First-principles data

formula  symmetry  case  method  largest lasting moment of a d shell in the paramagnet [μB]  largest instantaneous moment of a d shell [μB]  mass enhancement of the quasiparticles
CoSn2  I4/mcm  -  PBEsol+DMFT  0.165  1.393  1.356
Zn$_{2}$CrWN$_{4}$  P3m1  m/n superlattice, m = 1, n = 1  PBEsol+DMFT  0.201  1.888  1.365
TiW$_{2}$N  P4/nmm  -  PBEsol+DMFT  0.053  1.484  1.050
PrTiGe  P4/nmm  -  PBEsol+DMFT  0.354  1.651  1.203